DFT results

At the GGA-PBEsol level, Al4Fe3 (I4/mmm, #139) shows a net spin moment of 0.45 μB/atom.